formula, symmetry, method, remark, electron band mass [mₑ]
NaRhS2, R-3m, r2SCAN, -, 0.40
Hg2Mg4S3Se3, P3m1, r2SCAN+D4, -, 0.16
O8PbRb2Se2, R-3m, PBEsol, -, 0.61
F6LuRh, R-3, HSE06, doubtful: it relaxed to a cell whose proportions differ from the given one's by over 8%, 1.39
SrCAs2, R-3m, r2SCAN, doubtful, 0.29
LiCd2AlS4, I-42m, AK13, -, 0.40
Mg5PbSe6, C2/m, LDA, -, 0.33
BaGa2H6, R3m, r2SCAN+D3(BJ), doubtful, 1.43
AlB2P2Sb, P3m1, SCAN, -, 0.37
CdNSY, R-3m, rVV10, -, 0.18
BaHN, I4mm, HSE06, -, 0.45
AgCl6Cs2Ir, Fm-3m, r2SCAN, -, 0.41
Ge5S2SeTe2, C2/m, r2SCAN, doubtful: the gap is so narrow that the bands may be inverted, 0.13
Cd4PbS3Se2, C2/m, HSE06, -, 0.26
Zn3Zr2TiN6, P31m, MGGAC, doubtful, 1.60
CaN4Si2Zn, I-4, GLLB-SC, -, 0.35
GaInNa2Te4, I-4, PBEsol, -, 0.19
AcCaGaO4, I4mm, r2SCAN, -, 0.56
Li4N2Zn, R-3m, vdW-DF2, -, 0.71
BaCdP2Sr, Cmc2_1, r2SCAN, doubtful, 0.22
CsKLi2Se2, P4mm, HSE06, -, 0.30
F2Mn2OSe2Sr2, I4/mmm, HISS, -, 0.55
Br4Cs2I2MgZn, I4/mmm, PBEsol, -, 0.21
Br2O2Sr2Zn, C2/m, PBEsol, -, 0.35
AuLuO2, P6_3/mmc, PBEsol, -, 0.61
AlInO3, R32, PBEsol, -, 0.26
B3CsS5, P1, r2SCAN, -, 1.11
Pb2Cd2S3Se, R-3m, PBEsol, -, 0.20
BiLaO6Pt, P312, PBEsol, -, 0.95
Ba2FO3Sc, P4/nmm, PBEsol, -, 0.65
Br5N2P, P1, rev-vdW-DF2, doubtful, 1.30
Pb3ZnTe4, C2/m, r2SCAN, doubtful: the gap is so narrow that the bands may be inverted, 0.18